Simulation summary

## B1 magnesium oxide, rhodium atom occupying a magnesium lattice site, charge +2, spin 1/2, about D4h symmetry, nucleus: Mg with 6 O at 2.05 to 2.15 Å, 3.03 Å from the atom with the most spin, mean of 4 alike
HSE06 hybrid DFT results
remark: the isotropic part lacks core polarization
isotropic ²⁵Mg hyperfine coupling a: -1.62 MHz
axial ²⁵Mg hyperfine coupling b (A∥ = a + 2b): -0.34 MHz